At the r2SCAN level, rhombohedral Sc₄Ni₂PdIn (R3̄m, #166) shows a formation energy of -0.54 eV per atom.

At the r2SCAN level, tetragonal NaTlMgF₆ (P4₂nm, #102) shows a formation energy of -2.84 eV per atom.

According to r2SCAN, orthorhombic Pd₃Au₂Al (Cmmm, #65) has a formation energy of -0.47 eV per atom.

At the r2SCAN level, triclinic TiVW (P1̄, #2) shows a formation energy of 0.02 eV per atom.

At the r²SCAN+rVV10 level, monoclinic NaTl₂InCl₄ (P2/m, #10) shows a formation energy of -1.33 eV per atom.

At the r²SCAN+U level, tetragonal Rb₂MgCrF₆ (I4/mmm, #139) shows a formation energy of -3.20 eV per atom.

At the r2SCAN level, monoclinic Y₅Ru₃ (C2/m, #12) shows a formation energy of -0.29 eV per atom.

At the r²SCAN+rVV10 level, trigonal Ta₃SBr₄Cl₃ (P3m1, #156) shows a formation energy of -1.31 eV per atom.

At the r²SCAN+U level, monoclinic Pu(TeO₃)₂ (P2₁/c, #14) shows a formation energy of -1.97 eV per atom.

At the r²SCAN+rVV10 level, tetragonal Rb₂K₂SI₂ (I4/mmm, #139) shows a formation energy of -1.44 eV per atom.

At the r2SCAN level, orthorhombic Sc₃Ni₄As₄ (Immm, #71) shows a formation energy of -0.95 eV per atom.

According to r2SCAN, hexagonal Ca₅Si₇ (P6̄2m, #189) has a formation energy of -0.49 eV per atom.

At the r2SCAN level, monoclinic Sr₂In₃Ge (Cm, #8) shows a formation energy of -0.53 eV per atom.

At the r²SCAN+rVV10 level, orthorhombic NaHgAuS₂ (Pccm, #49) shows a formation energy of -0.49 eV per atom.

According to r2SCAN, In2GaSn (P4/mmm) has a formation energy of 0.12 eV per atom.

According to r²SCAN+U+rVV10, orthorhombic BaMnO₂I (Cmcm, #63) has a formation energy of -2.32 eV per atom.